Calculated properties

V2Mo (I4/mmm), (110) facet, thickness t = 12.8 Å / r²SCAN / theoretical band gap 0.0 eV
TiTaGe (I4/mmm), (001) surface, 14.1 Å film / MGGAC / work function 3.7 eV
YbCeSe3 (Cmcm), (100) facet, thickness t = 8.0 Å / r²SCAN / surface energy per unit area 0.8 J/m^2
WPt2 (Immm), Be substituting for Pt, 1 in 18 / GGA-PBEsol / substitutional energy 1.1 eV
Co5NiCu10 (Amm2) / EAM (force field) / volume per atom 12 Å³ per atom
Po3Bi2 (R-3m), two-dimensional structure, 2-layer / HSEsol / theoretical direct band gap 0.564 eV
In3BAs2Sb2 (Cm) / HSE / theoretical direct band gap 0.252 eV
chalcopyrite MgSnAs2 / GGA-PBEsol / K0 51 GPa
TaRu2Fe (Fm-3m) / WC / N(E) within ~0.4 eV of EF 0.764 states/eV per atom / near-EF spin polarization -24.43 % / maximum local spin moment 3.200 μ_B
TaV2Ge6 (C222), (001) facet, thickness t = 13.2 Å / GGA-PBEsol / work function 4.5 eV
MgTi2Pd9 (P4/mmm), neutral palladium-on-magnesium antisite defect (PdMg), 48-atom supercell / r²SCAN+SOC / N(E) within ~0.4 eV of EF 0.611 states/eV per atom
Zr3Ru4Ga (C2/m) / HSE / N(E) within ~0.4 eV of EF 0.327 states/eV per atom